{"formula": "orthorhombic Cu2Mg5Ca(010) slab", "sg": "Immm, no. 71", "case": "12.3 Å thick", "xc": "HSE12s", "theoretical E_gap [eV]": 0.0}
{"formula": "Sc4IrCu2Al", "sg": "R-3m", "xc": "HISS", "theoretical E_gap [eV]": 0.0}
{"formula": "Fe4Ni5", "sg": "I4/mmm", "xc": "PBEsol+DMFT", "theoretical E_gap [eV]": 0.0}
{"formula": "trigonal Zn2Cd2S3Te", "sg": "P3m1, no. 156", "xc": "HSE06@PBE", "theoretical E_gap [eV]": 1.1}